Computed values

the reaction Al(CH3)ClF* → Al(CH3)Cl* + F* on Al/Rh-terminated RhAl(110) by optB88-vdW//rev-vdW-DF2 (remark: this method puts whole depositions too far uphill) => surface reaction energy ΔE, each adsorbate in its own cell 0.68 eV
gas-phase dissociative electron attachment e⁻ + RuCpEt(CO) → RuEt(CO)⁻ + Cp by r²SCAN-D4//ωB97X-D3(BJ) (remark: not checked against measurements; a ground state's spin is unsure) => thermodynamic threshold (T = 0 K) 3.04 eV
O-site vacancy in amorphous quaternary In–Ga–Zn–O, In:Ga:Zn = 2:1:2, E$_{F}$ = E$_{CBM}$, μ = ½E(O$_{2}$) by DD-PBE0 (remark: a learned potential made the glass; not checked against measurements) => spread (σ) between samples of the formation energy at the lowest-energy site, charge state +2 0.11 eV, spread (σ) between samples of the formation energy at the lowest-energy site, charge state 0 0.18 eV
rutile germanium(IV) oxide (space group P4$_{2}$/mnm), substitutional N impurity at the O site, most favourable atomic arrangement for each defect charge by DFT (r2SCAN) (remark: not checked against measurements) => relaxation volume in charge state -1 with the Fermi level at the valence band maximum 3.0 Å^3, relaxation volume in charge state -1 with the Fermi level at the conduction band minimum -5.2 Å^3, linear strain dependence of the formation energy under in-plane biaxial tension on (001), defect charge -1, Fermi level pinned at the valence band edge -58 meV/%, slope of defect formation energy vs. tensile strain, uniaxial stress along [100], charge -1, Fermi level at the valence band edge -15 meV/%
rock-salt magnesium monoxide, substitutional S impurity at the O site, defect conc. 1E20/cm³, charge 0 by PBEsol (partly with r²SCAN force constants) + T-matrix and Boltzmann transport (remark: the same calculation in r2SCAN missed its lab check) => κ$_{lat}$ at 300 K with the defects modeled as pure mass disorder 51.3 W m⁻¹ K⁻¹, κ$_{L}$ (300 K, defect IFC perturbation only) 42.1 W m⁻¹ K⁻¹
H$_{2}$(ads) + Cl(ads) → HCl(ads) + H(ads) on Si-terminated Mo$_{3}$Si(110) by rev-vdW-DF2 (remark: not checked against measurements) => surface reaction energy ΔE, each adsorbate in its own cell 1.06 eV
amorphous Si3N4 with 4.3 NH2 and 4.3 NH per nm², TiCl4 adsorbed on a full inhibitor layer of acetic acid (bound by AcOH + NH2* → C2H3O2* + NH3; 4.3 per nm²), less one molecule per cell,, 1.16 nm² cell by r²SCAN+rVV10 (remark: not checked against measurements; one patch of a glass that a learned potential made; the slab has a lower form) => molecular adsorption energy (negative if bound) -1.43 eV
InGaZnO$_{4}$ (amorphous, bare surface), O atom (in ClMoO2; bonded to Mo, and to Ga of the surface) of reacted MoO2Cl2 (split into ClMoO2 (on Ga and O) and Cl (on Zn)), 0.86 nm⁻² coverage by r²SCAN+rVV10 (remark: one small patch, and a learned potential made the glass; other products may be lower) => O–Mo bond length 1.78 Å, O(adsorbate)-Ga(surface) bond distance 1.89 Å, z coordinate relative to the highest non-hydrogen atom of the slab without adsorbate -0.3 Å
SiHCl adsorbate on CoSi$_{2}$(111), Si-terminated by rev-vdW-DF2 (remark: some starts fell apart, so it may be short-lived) => adsorbate net charge from Bader charge analysis 0.09 e, change in work function due to adsorption of one adsorbate per 1.12 nm² 0.01 eV, largest harmonic frequency of the adsorbed species 2134 cm^-1
m-zirconium(IV) oxide, substitutional As impurity at the O site, most favourable atomic arrangement for each defect charge by hybrid DFT (HSE06) (remark: not checked against measurements) => minimum eigenvalue of the elastic dipole tensor P(q = +1), electron chemical potential at the VBM (positive for a defect that expands the host) 11.4 eV, elastic dipole tensor, middle principal component, q = +1, E$_{F}$ at VBM, positive if the defect expands the lattice 14.0 eV, highest principal component of the elastic dipole tensor, P$_{max}$ (charge state +1, Fermi level at the valence band maximum, positive for expansion of the host) 23.2 eV
pristine molybdenum (110) substrate, C atom (bonded to 2 H and 2 C; one of 2 alike) of intact adsorbed BuSH, 0.89 nm⁻² coverage by r²SCAN on r²SCAN+rVV10 geometries (remark: at best metastable, as a reacted form is lower; the hole is probably overscreened in this small cell; a charge-transfer final state, so the main line may lie higher) => Bader charge on core-ionised C, counting the hole's positive charge -1.06 e, core-hole-induced increase in the adsorbate's Bader electron count (overestimates CT) 0.42
F interstitial in amorphous In-Ga-O (In:Ga = 2:1), site where it relaxes to a fluoride ion in the -1 charge state, d(F–In) = 2.13, 2.25, 2.45 Å, E$_{F}$ = E$_{C}$, μ_F = ½E(F$_{2}$) by HISS (remark: a learned potential made the glass; not checked against measurements; one site in one model) => defect formation energy, q = -1 -3.63 eV
amorphous In-Ga-Zn oxide (In:Ga:Zn = 3:1:1), In atom (neighbours O at 2.11, 2.13, 2.14, 2.17 and 2.30 Å; nearest metal In at 3.19 Å; 4.36 Å from the defect) at an O vacancy (charge +1; the missing O was bonded to 2 In and 1 Ga; nearest metals In at 1.7 Å, Ga at 2.0 Å, In at 2.3 Å, In at 3.0 Å and In at 3.4 Å) by DFT (r2SCAN) (remark: not checked against measurements; a learned potential made the glass; it may ionize in a larger cell; this method's Ga and In couplings were 30 to 70% too small in two measured radicals; the isotropic part lacks core polarization; this form is never the stable one in HSE06) => ¹¹⁵In Fermi contact hyperfine coupling 111 MHz, smallest-magnitude principal value of the ¹¹⁵In hyperfine tensor 109 MHz, ¹¹⁵In hyperfine coupling tensor principal component (intermediate in magnitude) 109 MHz, largest-magnitude principal value of the ¹¹⁵In hyperfine tensor 116 MHz
ruthenium cluster (n = 4) on a bare alpha-phase MoO$_{3}$(010) substrate, minimum-energy configuration found, non-reacted with the surface by rev-vdW-DF2 (remark: the same calculation in r2SCAN+rVV10 missed its lab check; an atom lies within the surface) => single-atom removal energy, referenced to an isolated adatom on the surface 1.33 eV
AlN(0001) surface with 3/4 of the topmost Al atoms terminated by NH$_{2}$ and the remaining 1/4 by NH$_{3}$, surface N atom (bonded to 2 H, and to Si of the adsorbate; donating an H bond to N; 2.8 Å above the adsorbate-free surface's top heavy atom) beside reacted Si2Cl6 (split into Cl5H2NSi2 (with NH2 from the slab, with no bond to the surface) and Cl (on Al)), 1.00 nm⁻² coverage by PBEsol ΔSCF on r²SCAN+rVV10 geometries (remark: its lab check passed, but had no case like this; the slab has an unscreened polarization field; the slab's own field lowers the top's lines by roughly 0.55 eV against the substrate's; other products may be lower) => N 1s core-level binding energy (CLBE, from the surface's pre-adsorption vacuum level, aligned to one measured peak) 402.70 eV, nitrogen 1s core-electron binding energy shift (ΔCEBE) from the same level in the substrate 1.86 eV
CH3O adsorbed on Si-terminated tetragonal MoSi2(112) by rev-vdW-DF2 (remark: this method missed its lab check) => ΔE$_{form}$ with CH$_{4}$, H$_{2}$O and H$_{2}$ gases as the energy reference -0.33 eV
gaseous GaH(OH)2, name: hydridodihydroxogallium by ωB97M-V//ωB97X-D3(BJ) (remark: not checked against measurements) => vertical ionization energy 11.40 eV, IE_ad 10.54 eV, AEA 0.23 eV, vertical detachment energy of the anion 1.30 eV
monoclinic HfO2 (space group P21/c), interstitial O next to interstitial O, charge -2, C1 symmetry, local vibrational mode: the only one, mainly a stretch of O-O by DFT (r2SCAN) => fractional contribution of one of the defect's two oxygen atoms to the kinetic energy of the mode 0.50, E$_{kin}$(atom)/E$_{kin}$(mode) for the other of the two O atoms in the defect 0.47
a-SiCN:H (39 at.% H, Si$_{36}$N$_{22}$C$_{28}$H$_{54}$), one HCl molecule, one simulation cell's bottleneck, Si13C10N3 ring, centered 1.73 Å from the closest atom of the pristine glass, closest contact H···H = 1.98 Å by transition-state theory on r²SCAN+rVV10 (remark: not checked against measurements; the glass is a bond-switching model; may hold only below about 10^4 Pa; for the intact gas, which may also react with the glass; uncertain by an order of magnitude or more; a real film may be far more permeable) => cell-specific log10 permeability (mol/(m s Pa), dilute gas, T = 25 °C) -27.4
NiAs-type nickel bismuthide, monocrystalline with (0001) top facet, current flow in the plane of that facet and normal to [11$\bar{2}$0], zero surface specularity by r²SCAN + a Boltzmann size-effect model (remark: not checked against measurements; its bulk resistivity comes from a calculation that missed its lab check) => resistivity of a 5 nm wide square wire at 295 K 28.0 micro-ohm cm, resistivity of a 10 nm wide square wire at 295 K 18.7 micro-ohm cm, resistivity of a 20 nm wide square wire at 295 K 13.9 micro-ohm cm
gas-phase reaction GaCl2(NHEt) → GaCl2(NH2) + C2H4 by transition-state theory on r²SCAN-D4//PBE0-D3(BJ) (remark: not checked against measurements) => log10 k$_{uni}$ (s⁻¹) in the high-pressure limit at 200 °C -17.3, log10 k$_{uni}$ (s⁻¹) in the high-pressure limit at 300 °C -11.9, log10 k$_{uni}$ (s⁻¹) in the high-pressure limit at 400 °C -8.2
16-formula-unit anatase TiO$_{2}$ cell containing 1 substitutional N_O and 1 interstitial H_i, relaxed to zero stress, lowest-energy configuration sampled by DFT (PBEsol) (remark: the same calculation in r2SCAN+rVV10 missed its lab check; the rutile cell can't hold a distortion that may lower it; these methods wrongly put other TiO2 phases below rutile) => energy with the rutile phase taken as zero -63.1 meV per formula unit
Pca2_1 ZrO$_{2}$:Ca with 3.12% Ca on the cation sublattice and 1.56% compensating plus 1.56% uncompensated V_O on the O sublattice, fully relaxed, one Zr$_{31}$CaO$_{62}$ special quasirandom structure (SQS), single-domain, x_1 along the long axis and x_3 along P, with P referenced to fluorite by DFT (r2SCAN) (remark: not checked against measurements) => elastic stiffness coefficient c11 (Voigt notation) 339 GPa, elastic stiffness coefficient c22 (Voigt notation) 366 GPa, elastic stiffness coefficient c33 (Voigt notation) 364 GPa, elastic stiffness coefficient c23 (Voigt notation) 123 GPa, elastic stiffness coefficient c13 (Voigt notation) 106 GPa, elastic stiffness coefficient c12 (Voigt notation) 135 GPa
(101)-oriented α-cristobalite SiO$_{2}$ with 4.9 single surface silanol groups per square nanometer, etch step (*O)HfF3 + HCl(g) → *OH + HfClF3(g) (HCl breaking the last Hf-O back bond; once the site has reacted with 2 HF; Hf in place of the reacting Si atom; the site also has a dative bond to *OH), simulation box with 1.63 nm² in-plane area by r²SCAN+rVV10 (remark: the reference surface relaxed to a lower form) => E$_{HOMO}$ − E$_{vac}$ of the slab before reaction -8.51 eV, E$_{LUMO}$ − E$_{vac}$ of the slab before reaction -1.92 eV, slab HOMO energy vs. vacuum after reaction, with any gas-phase product removed -8.14 eV, position of the slab's lowest empty electronic level after the step and loss of any gaseous product (vacuum level set to zero) -1.57 eV